## an adatom of Li on free-standing monolayer 1T-SnS2
rev-vdW-DF2 results
thermodynamically stable charge state with the Fermi level at mid-gap: 1 e

## Mo_ad on free-standing ML 2H-WS<sub>2</sub>
r2SCAN+rVV10 results
thermodynamically stable charge state with the Fermi level at mid-gap: 1 e

## Se_W defect in freestanding single-layer 2H-WSe<sub>2</sub> at +4% biaxial strain
r2SCAN+rVV10 results
thermodynamically stable charge state with the Fermi level at mid-gap: 0.00 e

## Ta substitution at Mo paired with a neighbouring H adatom, free-standing 2D 2H-MoS<sub>2</sub>
rev-vdW-DF2 results
thermodynamically stable charge state with the Fermi level at mid-gap: 0.00 e

## substitutional Al on the B site (Al_B) in freestanding monolayer h-BN
rev-vdW-DF2 results
thermodynamically stable charge state with the Fermi level at mid-gap: 0.00 e

## N_ad on free-standing ML 2H-MoTe<sub>2</sub>
r2SCAN+rVV10 results
thermodynamically stable charge state with the Fermi level at mid-gap: 0.00 e

## Hf_Mo defect in a free-standing 2H-MoSe<sub>2</sub> monolayer
r2SCAN+rVV10 results
thermodynamically stable charge state with the Fermi level at mid-gap: -1 e

## an adatom of O on free-standing monolayer 2H-WTe2
r2SCAN+rVV10 results
thermodynamically stable charge state with the Fermi level at mid-gap: 0.00 e

## vacancy of S in free-standing monolayer PdS2 (pentagonal)
dielectric-dependent range-separated hybrid r2SCAN results
thermodynamically stable charge state with the Fermi level at mid-gap: 0.00 e
most positive stable charge state: 1 e
q<sub>min</sub> (stable charge states): -1 e

## free-standing GaS monolayer with S at the Ga site
dielectric-dependent range-separated hybrid r2SCAN results
remark: a further charge may be stable
thermodynamically stable charge state with the Fermi level at mid-gap: -1 e
most positive stable charge state: 1 e
q<sub>min</sub> (stable charge states): -2 e

## As on In's site in free-standing monolayer InSe
r2SCAN+rVV10 results
thermodynamically stable charge state with the Fermi level at mid-gap: 0.00 e

## vacancy of S in free-standing monolayer MoSSe (Janus 2H)
rev-vdW-DF2 results
thermodynamically stable charge state with the Fermi level at mid-gap: 0.00 e

## N on Mo's site in free-standing monolayer MoSi2N4
r2SCAN+rVV10 results
thermodynamically stable charge state with the Fermi level at mid-gap: 0.00 e

## Pt-substitutional Fe in freestanding ML 1T-PtSe<sub>2</sub>
dielectric-dependent range-separated hybrid r2SCAN results
thermodynamically stable charge state with the Fermi level at mid-gap: 0.00 e
most positive stable charge state: 1 e
q<sub>min</sub> (stable charge states): -1 e

## a vacancy of S beside a vacancy of S in the same plane in free-standing monolayer 1T-PtS2
dielectric-dependent range-separated hybrid r2SCAN results
remark: a charge is only barely stable
thermodynamically stable charge state with the Fermi level at mid-gap: 0.00 e
most positive stable charge state: 2 e
q<sub>min</sub> (stable charge states): -1 e

## single H adatom on a freestanding 1T-HfSe<sub>2</sub> monolayer
dielectric-dependent range-separated hybrid r2SCAN results
thermodynamically stable charge state with the Fermi level at mid-gap: 1 e
most positive stable charge state: 1 e
q<sub>min</sub> (stable charge states): -1 e

## F adatom on a freestanding GaSe monolayer
HSE results
thermodynamically stable charge state with the Fermi level at mid-gap: 0.00 e
most positive stable charge state: 1 e
q<sub>min</sub> (stable charge states): -1 e